Computed values

monoclinic BiCaF7 (space group P21/m) by DFT-r2SCAN => density 4.46 g/cm³, energy above competing phases 18 meV/atom, cohesive energy 3.90 eV/atom
C16 FeZr2, spin polarisation off by DFT-r2SCAN => density 7.10 g/cm³, cohesive energy 5.30 eV/atom, states at Fermi level 0.791 per eV per atom
L12 Al3Ti (space group Pm-3m) by DFT-PBE => density 3.39 g/cm³, energy above competing phases 34 meV/atom, cohesive energy 4.26 eV/atom, states at Fermi level 0.60 per eV per atom; vs observed: Al3Ti (I4/mmm): density 3.4 g/cm³
cubic In3Ho (space group Pm-3m) by DFT-PBE => density 8.48 g/cm³, energy above competing phases -71 meV/atom, states at Fermi level 0.57 per eV per atom
Tl2Hg3Se3S (space group C2) by r²SCAN+rVV10 => density 8.68 g/cm³, energy above competing phases 1 meV/atom, cohesive energy 2.34 eV/atom
orthorhombic Nb2CaSrO6 (space group Pmm2) by DFT-r2SCAN => density 4.78 g/cm³, cohesive energy 6.24 eV/atom
K3Mo2Cl9 (space group R3) by DFT-PBE => density 2.65 g/cm³, energy above competing phases 13 meV/atom, cohesive energy 3.43 eV/atom
Ta3MoSe2 (space group P4mm) by r²SCAN+rVV10 => density 11.86 g/cm³, energy above competing phases 68 meV/atom, cohesive energy 6.57 eV/atom, states at Fermi level 0.87 per eV per atom
rhombohedral Cu3La3As4 (space group R-3m) by r²SCAN+rVV10 => density 6.88 g/cm³, energy above competing phases 48 meV/atom, cohesive energy 4.82 eV/atom, states at Fermi level 0.07 per eV per atom
KCuFeF6 (space group P21/c) by DFT-r2SCAN => density 3.64 g/cm³, energy above competing phases 8 meV/atom, cohesive energy 4.12 eV/atom
hexagonal OsCaB (space group P63/mmc) by DFT-r2SCAN => density 8.00 g/cm³, energy above competing phases 116 meV/atom, cohesive energy 5.64 eV/atom, states at Fermi level 0.32 per eV per atom
NaTcSi2O6 (space group C2/c) by DFT-r2SCAN => density 4.18 g/cm³, energy above competing phases 59 meV/atom, cohesive energy 5.82 eV/atom
orthorhombic Fe2Sr3O5 (space group Immm) by r²SCAN+rVV10 => density 5.29 g/cm³, energy above competing phases 51 meV/atom, cohesive energy 5.44 eV/atom
hexagonal Pd3Fe (space group P63/mmc) by DFT-r2SCAN => density 10.81 g/cm³, energy above competing phases 6 meV/atom, cohesive energy 4.39 eV/atom, states at Fermi level 0.48 per eV per atom
CaPt5 (space group P6/mmm) by r²SCAN+rVV10 => density 15.68 g/cm³, energy above competing phases -14 meV/atom, cohesive energy 6.02 eV/atom, states at Fermi level 0.51 per eV per atom
trigonal RuBiSrO6 (space group P-31m) by DFT-r2SCAN => density 6.10 g/cm³, cohesive energy 4.57 eV/atom
orthorhombic PtKCs (space group Pnma) by DFT-r2SCAN => density 5.70 g/cm³, cohesive energy 2.50 eV/atom
cubic PbHgCa6O2 (space group Fm-3m) by DFT-r2SCAN => density 5.03 g/cm³, energy above competing phases 51 meV/atom, cohesive energy 3.76 eV/atom, states at Fermi level 0.57 per eV per atom
LaB3O6 (space group C2) by DFT-r2SCAN => density 3.37 g/cm³, energy above competing phases 55 meV/atom, cohesive energy 6.88 eV/atom; vs observed: LaB3O6 (monoclinic, C2/c): density 4.18 g/cm³ (single crystal)
orthorhombic CoBiO3 (space group Pbcm) by r²SCAN+U => density 7.93 g/cm³
monoclinic Hg3IBr5 (space group Cc) by r²SCAN+rVV10 => density 6.40 g/cm³, energy above competing phases 4 meV/atom, cohesive energy 1.74 eV/atom
Sr2FeO4 (space group I4/mmm) by r²SCAN+U+rVV10 => density 5.36 g/cm³, energy above competing phases -20 meV/atom, states at Fermi level 0.09 per eV per atom
tetragonal Al2CoLi2 (space group I4/mmm) by DFT-PBE => density 2.91 g/cm³, energy above competing phases 39 meV/atom, cohesive energy 3.32 eV/atom, states at Fermi level 0.39 per eV per atom
cubic perovskite CdCsBr3 by r²SCAN+rVV10 => density 4.86 g/cm³, cohesive energy 2.79 eV/atom; vs observed: CdCsBr3 (hexagonal, P63/mmc): density 4.77 g/cm³